DFT results

Calculations on the reaction Ru(cymene)(tmm)* → Ru(cyclo[C(C(CH3)2)CHCHC(CH3)CHCH])(tmm)* + H* on Ru(0001) precovered with 5.0 O per nm² (1.59 nm² cell, cymene: p-cymene, tmm: trimethylenemethane) with RPBE//rev-vdW-DF2 (remark: any barrier to entering the layer is left out) yield a transition-state energy relative to the gas-phase reactant of 2.15 eV.
With rev-vdW-DF2, we obtain for the reaction HCOOH* → COOH* + H* on Rh(211) precovered with 1.7 (Cp) per nm² (1.78 nm² cell) (remark: this method missed its lab check on clean surfaces' barriers; the barrier may be too high, as the path starts above the reactants' lowest state; the layer rearranges into a higher form than its reference, and a lower one may exist; the search may have missed a lower arrangement of the layer; any barrier to entering the layer is left out; the saddle is mainly another motion than the bond's breaking) a transition-state energy relative to the gas-phase reactant of -0.55 eV.
Calculations on the loss of one H atom from adsorbed (CH3)2NNH2 to the Mo(110) surface, leaving CH3N(CH2)NH2* and H*, at a C6H6 precoverage of 1.7 per nm² (slab area 1.75 × 10⁻¹⁴ cm² per cell) with optB88-vdW//rev-vdW-DF2 (remark: the same calculation in rev-vdW-DF2 missed its lab check on clean surfaces' barriers; any barrier to entering the layer is left out) yield a transition-state energy relative to the gas-phase reactant of -0.96 eV.
With optB88-vdW//rev-vdW-DF2, we obtain for hydrogen loss from adsorbed CH3CH2OH (CH3CH2OH* → CH2CH2OH* + H*) on the Ir(111) slab carrying 1.9 preadsorbed C5H4Me groups per nm² (slab area 1.61 × 10⁻¹⁴ cm² per cell) (remark: the same calculation in rev-vdW-DF2 missed its lab check on clean surfaces' barriers; any barrier to entering the layer is left out) a transition-state energy relative to the gas-phase reactant of 0.24 eV.
With r2SCAN+rVV10//rev-vdW-DF2, we obtain for SiH4* → SiH3* + H* on I-precovered, Si-terminated TaSi2(10-12) (6.5 I/nm²) (slab area 1.53 × 10⁻¹⁴ cm² per cell) (remark: the same calculation in rev-vdW-DF2 missed its lab check on clean surfaces' barriers; the barrier may be far too high, as the path may not begin at the reactant's lowest pose; the surface itself rearranges; the layer rearranges into a higher form than its reference, and a lower one may exist; the search may have missed a lower arrangement of the layer; getting through the layer probably has a higher barrier) a transition-state energy relative to the gas-phase reactant of 0.80 eV.
Calculations on the reaction Ni(tmeda)Cl2* → NiCl2* + tmeda* on Al/Ni-terminated NiAl(110) precovered with 21.9 Ni per nm² (1.64 nm² cell, tmeda: tetramethylethylenediamine) with rev-vdW-DF2 (remark: this method missed its lab check on clean surfaces' barriers; the path may rise further; only an estimate, as no saddle converged) yield a transition-state energy relative to the gas-phase reactant of -2.53 eV.
With RPBE//rev-vdW-DF2, we obtain for the reaction Ru(C6H6)(chd)* → Ru(chd)* + C6H6* on Al-terminated RuAl(100) precovered with 4.3 C2H5 per nm² (1.61 nm² cell, chd: 1,3-cyclohexadiene) (remark: the barrier may be too high, as the path starts above the reactants' lowest state; the saddle has no imaginary mode on a rigid slab) a transition-state energy relative to the gas-phase reactant of 4.03 eV.
With r2SCAN+rVV10//rev-vdW-DF2, we obtain for the surface reaction SiH2I2* → SiH2I* + I* over CoSi(100) (Co/Si termination) at an acac coverage of 2.6 per nm² (1.56 nm² cell, acac: acetylacetonate) (remark: the same calculation in rev-vdW-DF2 missed its lab check on clean surfaces' barriers; the slab's lower magnetic state isn't used) a transition-state energy relative to the gas-phase reactant of -0.90 eV.
Calculations on MoI4(ads) → MoI3(ads) + I(ads) on Si-terminated Mo3Si(110), N(CH3)2-precovered at 3.7 nm⁻² (slab area 1.35 × 10⁻¹⁴ cm² per cell) with RPBE//rev-vdW-DF2 (remark: the barrier may be too high, as the path starts above the reactants' lowest state; the layer rearranges into a higher form than its reference, and a lower one may exist; the search may have missed a lower arrangement of the layer; any barrier to entering the layer is left out) yield a transition-state energy relative to the gas-phase reactant of 2.95 eV.
With RPBE//rev-vdW-DF2, we obtain for the reaction Cu(P(CH3)3)(acac)* → Cu(P(CH3)3)* + acac* on Al-terminated θ-CuAl2(001) precovered with 1.6 acac per nm² (1.83 nm² cell, acac: acetylacetonate) (remark: the layer rearranges into a higher form than its reference, and a lower one may exist; any barrier to entering the layer is left out; only an estimate, as no saddle converged) a transition-state energy relative to the gas-phase reactant of -0.63 eV.
With optB88-vdW//rev-vdW-DF2, we obtain for the TiSi2(131) surface step SiCl3I(ad) → SiCl2I(ad) + Cl(ad) (Strukturbericht C54, Si/Ti-terminated, cell edges a < b < c) (remark: the same calculation in rev-vdW-DF2 missed its lab check; it probably has a faster way to split; further bonds break past the saddle) a transition-state energy relative to the gas-phase reactant of -2.21 eV.
With r2SCAN+rVV10//rev-vdW-DF2, we obtain for the reaction SiH3CH3* → CH3* + SiH3* on Si-terminated tetragonal MoSi2(112) precovered with 6.5 CH3 per nm² (slab area 1.24 × 10⁻¹⁴ cm² per cell) (remark: the same calculation in rev-vdW-DF2 missed its lab check on clean surfaces' barriers; the layer has a lower arrangement that the search missed; the barrier may be far too high, as the path may not begin at the reactant's lowest pose; the surface itself rearranges; counts from the reactant's rearranged layer; the top may be too high, as its layer is in a higher form than the reactant's; may include a further rebuilding of the surface) a transition-state energy relative to the gas-phase reactant of 2.77 eV and a transition-state destabilization relative to the clean surface, both energies referenced to the gas (positive = less stable) of 1.83 eV.
With RPBE//rev-vdW-DF2, we obtain for SiH3Cl* → SiH3* + Cl* on Si-terminated tetragonal WSi2(112) with 14.5 preadsorbed Si atoms/nm² (slab area 1.24 × 10⁻¹⁴ cm² per cell) (remark: the search may have missed a lower arrangement of the layer) a transition-state energy relative to the gas-phase reactant of 0.59 eV and a transition-state destabilization relative to the clean surface, both energies referenced to the gas (positive = less stable) of 0.00 eV.